1. second intermediate species formed when an aqueous OH⁻ ion breaks the silicon–oxygen bond of the SiO$_2$ model compound Si(OH)F$_2$-OSiH$_3$, 4 further explicit waters, etchant at 1 mol/L, associative path; at this point: adduct: B3LYP-D4/C-PCM Si-O distance (bond to the leaving group) 1.688 Å
2. the first intermediate in the aqueous cleavage of the Si-O bond of Si(CH3)F2-OSiH3 (a cluster model of a low-k organosilicate) by HF2⁻, 3 further explicit waters, etchant at 1 mol/L, associative path; at this point: adduct: B3LYP-D4/C-PCM Si-O distance (bond to the leaving group) 1.684 Å
3. second intermediate species formed when an aqueous OH⁻ ion breaks the silicon–oxygen bond of the SiO$_2$ model compound Si(OH)$_2$F-OSiH$_3$, 6 further explicit waters, etchant at 1 mol/L, associative path; at this point: adduct: B3LYP-D4/C-PCM Si-O distance (bond to the leaving group) 1.660 Å
4. first transition state in the aqueous cleavage of the Si-O bond of Si(OH)F2-OH by water (helped by H3PO4), 3 further explicit waters, etchant at 1 mol/L, associative path; at this point: Si-O forms: B3LYP-D4/C-PCM Si-O distance (bond to the leaving group) 1.625 Å, magnitude of the imaginary frequency 142 cm-1, Si-O distance (forming bond) 2.223 Å, angle between the forming bond and the bond to the leaving group 87 degrees
5. second intermediate in the aqueous cleavage of the Si-O bond of SiF3-OTi(OH)3 (a cluster model of a silicate of Ti) by OH⁻, 3 further explicit waters, etchant at 1 mol/L, associative path; at this point: adduct: B3LYP-D4/C-PCM Si-O distance (bond to the leaving group) 1.747 Å
6. intermediate (INT) along the aqueous-phase pathway for Si–O bond breaking by the HF$_2$⁻ anion in the Si(OSiH$_3$)(OH)$_2$-OSiH$_3$ cluster model of SiO$_2$, 1 further explicit water, etchant at 1 mol/L, associative path; at this point: adduct: B3LYP-D4/C-PCM Si-O distance (bond to the leaving group) 1.663 Å, Si-F distance (new bond) 1.755 Å, angle between the new bond and the bond to the leaving group 90 degrees
7. second transition state in the aqueous cleavage of the Si-O bond of SiF2-O in the ring SiF2O(SiH2O) (a cluster model of strained SiO2) by H3PO4, 3 further explicit waters, etchant at 1 mol/L, associative path; at this point: 2 H transfers: B3LYP-D4/C-PCM Si-O distance (bond to the leaving group) 1.761 Å, magnitude of the imaginary frequency 521 cm-1
8. fifth transition state in the aqueous cleavage of the Si-O bond of SiF3-OAl(OH)3⁻ (a cluster model of a silicate of Al) by OH⁻, 3 further explicit waters, etchant at 1 mol/L, associative path; at this point: H transfer: B3LYP-D4/C-PCM (remark: continuum solvation is poor at so high a charge) Si-O distance (bond to the leaving group) 1.798 Å, magnitude of the imaginary frequency 591 cm-1
9. product adduct in the gas-phase ligand-exchange reaction of Si(CH$_3$)$_2$(OCH$_3$)$_2$ with Al(CH$_3$)$_3$ to give Si(CH$_3$)$_3$(OCH$_3$) and Al(CH$_3$O)(CH$_3$)$_2$, singlet: ωB97X-D3(BJ) Si-O distance (bond that the reaction breaks) 3.16 Å, Si-O Mayer bond order (bond that the reaction breaks) 0.03, Al-C distance (bond that the reaction breaks) 3.84 Å, Al-C Mayer bond order (bond that the reaction breaks) 0.00, Si-C distance (bond that the reaction forms) 1.85 Å, Si-C Mayer bond order (bond that the reaction forms) 1.20
10. [Si(OCH$_3$)$_3$(CH$_2$CH$_2$CH$_3$)···cyclo-(NHSiH$_2$NHSiH$_2$)]‡ transition state on the gas-phase pathway to Si(OCH$_3$)$_2$(CH$_2$CH$_2$CH$_3$)(NHSiH$_2$NHSiH$_2$OCH$_3$), singlet path, step 2 of 2; second reactant: a molecular model of a silazane ring of two Si; surface modeled: silicon nitride: ωB97X-D3(BJ) Si-O distance (bond that the reaction forms) 1.75 Å, Si-O Mayer bond order (bond that the reaction forms) 0.77
11. first intermediate in the aqueous cleavage of the Si-O bond of SiF3-OAl(OH)2(H2O) (a cluster model of a silicate of Al) by water, 3 further explicit waters, in pure water, associative path; at this point: adduct: B3LYP-D4/C-PCM Si-O distance (bond to the leaving group) 1.616 Å
12. first transition state in the aqueous cleavage of the Si-O bond of Si(CH2OH)(OH)2-OSiH3 (a cluster model of a low-k film or a silane's monolayer) by water (helped by H3PO4), 3 further explicit waters, etchant at 1 mol/L, associative path; at this point: Si-O forms and H transfer: B3LYP-D4/C-PCM (remark: a structure keeps a stray imaginary mode) Si-O distance (bond to the leaving group) 1.790 Å, magnitude of the imaginary frequency 288 cm-1, Si-O distance (forming bond) 1.841 Å, angle between the forming bond and the bond to the leaving group 177 degrees
13. the second intermediate in the aqueous cleavage of the Si-O bond of Si-OH at a corner of the cage Si4O6, whose other corners bear H (a cluster model of SiO2) by water (helped by H3PO4), 3 further explicit waters, etchant at 1 mol/L, associative path; at this point: adduct: B3LYP-D4/C-PCM (remark: a structure keeps a stray imaginary mode) Si-O distance (bond to the leaving group) 1.662 Å
14. second intermediate in the aqueous cleavage of the Si-O bond of Si(NH2)2(OH)-OSiH3 (a cluster model of silicon oxynitride) by H2F3⁻, 3 further explicit waters, etchant at 1 mol/L, associative path; at this point: adduct: B3LYP-D4/C-PCM Si-O distance (bond to the leaving group) 1.645 Å, Si-F distance (new bond) 1.644 Å, angle between the new bond and the bond to the leaving group 115 degrees
15. the first transition state in the aqueous cleavage of the Si-O bond of SiH2(GeH3)-OH (a cluster model of SiGe) by OH⁻, 3 further explicit waters, etchant at 1 mol/L, associative path; at this point: Si-O forms: B3LYP-D4/C-PCM Si-O distance (bond to the leaving group) 1.659 Å, magnitude of the imaginary frequency 64 cm-1, Si-O distance (forming bond) 2.685 Å, angle between the forming bond and the bond to the leaving group 82 degrees
16. the third transition state in the aqueous cleavage of the Si-O bond of Si(OH)3-OB(OH)3⁻ (a cluster model of borosilicate glass) by HF with H3PO4, 3 further explicit waters, etchant at 1 mol/L, its parts already together, associative path; at this point: Si-O breaks: B3LYP-D4/C-PCM Si-O distance (bond to the leaving group) 2.303 Å, magnitude of the imaginary frequency 106 cm-1